Simulation summary

PBE predicts that InGaAlP3 [Imm2, No. 44] has a calculated minimum direct energy gap of 1.494 eV.

HSE06 predicts that Y2TaAsO8 [Cm, No. 8] has a calculated minimum direct energy gap of 4.825 eV.

PBEsol gives LuOBr [P4/nmm, No. 129] a calculated minimum direct energy gap of 4.290 eV.

HSE06@PBE predicts that LiSbO2 [Pmma] (+2% biaxial strain in the (001) plane) has a calculated minimum direct energy gap of 3.011 eV.

GW (G0W0@PBE) predicts that BaCaF4 [P4/mmm] (on the lattice of BaSrF4) has a calculated minimum direct energy gap of 9.211 eV.

HSE06 predicts that HfZr2TiO8 [I-42m, No. 121] has a calculated minimum direct energy gap of 5.179 eV.

PBE predicts that RbSbO2 [C2/c] has a calculated minimum direct energy gap of 2.211 eV.

r²SCAN gives wurtzite AlN [P63mc] a calculated minimum direct energy gap of 4.932 eV. Experimentally, it has a band gap of 6.2 eV (wurtzite, 298 K).

PBE0@PBE gives Mg2CdPAs [P3m1, No. 156] (+2.4% biaxial strain in (0001), no Poisson relaxation) a calculated minimum direct energy gap of 1.391 eV.

LDA+SOC predicts that chloromagnesite (MgCl2) has a calculated minimum direct energy gap of 5.188 eV. In the lab, MgCl2 (R-3m) shows a band gap of 9.2 eV.

r2SCANh predicts that Sc3YGaN5 [R3m, No. 160] has a calculated minimum direct energy gap of 2.288 eV.

HSE06@PBE gives CdSbS2Br [C2/m, No. 12] (uniaxial strain ε = -1.5% along [100]) a calculated minimum direct energy gap of 2.306 eV.

HSE06@PBE gives ordered GeS0.25Se0.75 [Pm, No. 6] a calculated minimum direct energy gap of 1.657 eV.

SCAN gives MgAl2ZrO6 [P4/mmm, No. 123] a calculated minimum direct energy gap of 3.113 eV.

HSE06@PBE gives ordered Ta1.5Nb0.5O5 [Amm2, No. 38] (-3.6% equibiaxial strain in (001)) a calculated minimum direct energy gap of 5.006 eV.

HSE06@PBE predicts that beta-Si3N4 [P63/m] (+1.5% biaxial strain in the (0001) plane) has a calculated minimum direct energy gap of 6.134 eV. Measurements on unstrained Si3N4 (c (cubic), Fd-3m) find a band gap of 4.8 eV.